{"formula": "MnK2Cl4Br2", "sg": "I4/mmm", "xc": "HSE06", "unit cell dimension a [Å]": 7.101, "c-axis lattice parameter [Å]": 10.12, "theoretical density [g/cc]": 2.830, "average nearest-neighbor distance ⟨d_NN⟩ [Å]": 2.599, "min. internuclear distance [Å]": 2.272}
{"formula": "PdPt2LaSi2", "sg": "C2/m", "case": "Ir atom occupying a Pt lattice site, 1 of 8 replaced", "xc": "optB88-vdW", "remark": "doubtful: it includes the strain energy of another functional's geometry", "substitution energy [eV]": 0.06}